Computed values

With HSE06 hybrid DFT, we obtain for TaVGa$_2$ (Amm2) (+1.6% biaxial strain in the (001) plane) a DOS within ~0.2 eV of E$_F$ of 0.222 states/eV per atom, an avg. Fermi velocity v$_F$ of 3.767 10⁵ m/s, a ΔE vs. the undeformed cell of 6.610 meV/atom and an average in-plane stress (σ$_{xx}$ + σ$_{yy}$)/2 (tensile > 0) of 4.250 GPa.
With HSE06 hybrid DFT, we obtain for Cu$_4$Zn$_2$SiGeS$_8$ (Pm) (on the lattice of Cu4Cd2SiGeS8) a lowest optical phonon frequency at Γ (imaginary shown as negative) of 64.50 cm⁻¹.
With r2SCAN meta-GGA, we obtain for BaCaZnTe$_3$ (Cmcm) (+4.5% shear strain between [001] and [100]) a theoretical min. direct gap of 1.937 eV.
Calculations on Pt3CuAl2 (P3m1) (+2.4% biaxial strain in the (0001) plane) with LDA (VWN) yield a DOS within ~0.2 eV of E$_F$ of 0.499 states/eV per atom.
With PET-OMat-S (machine-learned potential), we obtain for CaSn$_2$Se$_2$S (Amm2) a highest zone-center phonon frequency of the computed cell of 195.8 cm⁻¹.
Calculations on Ag2BiGaSe4 (I-4) with DFT (PBEsol) yield a cell volume per atom of 27.4 Å^3/atom.
Calculations on Cu$_2$CdSiO$_4$ (C2/m) with BEEF-vdW (remark: doubtful) yield a harmonic mean of the directional hole effective masses of 2.182 mₑ.
With DFT (PBEsol), we obtain for TiAu$_2$ (I4/mmm) (+2.4% biaxial strain in the (100) plane, other dimensions held) (remark: without LO-TO splitting) a maximum zone-center phonon frequency (no LO-TO splitting) of 198 cm⁻¹.
Calculations on CsSrIrH6 (F-43m) with DFT (PBEsol) yield a formation energy from the elements of -0.49 eV/atom.
With HSE06 hybrid DFT, we obtain for NaO$_2$Cl (C2/c) a theoretical E$_g$ of 4.42 eV.
With B3LYP, we obtain for KFeF6 (R-3m) a VRH shear modulus G of 5.54 GPa, a Young's modulus (Voigt–Reuss–Hill average) of 14.82 GPa, an elastic constant C$_{11}$ of 23.26 GPa, an elastic constant C$_{12}$ of 13.10 GPa, an elastic constant C$_{13}$ of 8.66 GPa and an elastic constant C$_{33}$ of 29.14 GPa.
Calculations on magnesium germanium diphosphide (I$\bar{4}$2d) with r2SCAN meta-GGA yield a bulk modulus of 72 GPa.
Calculations on CdSnGeZnO$_4$ (Pm) with HSE06 hybrid DFT yield a theoretical min. direct gap of 1.931 eV.
With DFT (PBEsol), we obtain for ZnWO4 (P2/c) (remark: without LO-TO splitting) a maximum zone-center phonon frequency (no LO-TO splitting) of 880 cm⁻¹. Measurements on it find a highest zone-centre phonon of 906.9 cm⁻¹ (wolframite, 298 K, highest Raman-active mode, Ag; infrared modes not listed, Raman spectroscopy).
Calculations on germanium ditelluride (P4$_1$2$_1$2) with DFT (PBEsol) yield a cell volume per atom of 31.6 Å^3/atom.
With r2SCAN meta-GGA, we obtain for LaCuTe (P4/nmm) (remark: without LO-TO splitting) a maximum zone-center phonon frequency (no LO-TO splitting) of 137 cm⁻¹.
With DFT (PBEsol), we obtain for SrMg$_2$Sb$_2$ (I4/mmm) a median of the optical transition energies of 2.766 eV.
Calculations on nickel orthogermanate (Fd$\bar{3}$m) (-1% biaxial strain in the (001) plane) with PBEsol0 (remark: without LO-TO splitting) yield a maximum zone-center phonon frequency (no LO-TO splitting) of 800 cm⁻¹.
Calculations on InAl2N3 (P3m1) with DFT (PBEsol) yield a cell volume per atom of 12.1 Å^3/atom.
With rMGGAC, we obtain for YAgSe$_2$ (P3m1) an electron band mass of 0.87 mₑ.
Calculations on Ti$_5$Ru (Cmmm) with WC yield a DOS within ~0.2 eV of E$_F$ of 1.276 states/eV per atom.
With AM05, we obtain for Sn2Ge5Si (P3m1) (+3% uniaxial strain along [0001], other dimensions held) a ΔE vs. the undeformed cell of 8.989 meV/atom and a σ$_{uniaxial}$ (tensile > 0) of 3.568 GPa.
With DD-PBE0, we obtain for Li$_2$TlAlSe$_4$ (I$\bar{4}$) a theoretical E$_g$ of 2.58 eV.
With DFT (PBEsol), we obtain for NbTiGe (I4/mmm) a cell volume per atom of 16.0 Å^3/atom.